According to r²SCAN, orthorhombic Cu2 F5 Rb1 in Pmc2_1 has a formation energy per atom of -2.08 eV/atom.
According to r2SCAN+rVV10, trigonal Bi2 Mn2 Se5 in P-3m1 has a formation energy per atom of -0.63 eV/atom.